{"compound": "low-density amorphous InGaZnO4 (4.75 g/cm³)", "system": "11 non-hydroxyl O atoms (those within 4 Å of the defect) at interstitial H (charge -1; as a hydroxyl; nearest metals Zn at 2.3 Å, In at 2.6 Å, In at 2.7 Å, In at 2.8 Å and Ga at 2.9 Å)", "method": "DFT (r2SCAN)", "remark": "not checked against measurements; a learned potential made the glass; metals trap two of the electrons, and in HSE06 such forms are almost never as stable as charge +1; includes a lasting rearrangement of the glass; without the cell's charged background, about 0.2 eV higher per unit of positive charge", "mean initial-state chemical shift in O 1s binding energy with respect to the same sites in the defect-free host [eV]": -0.15}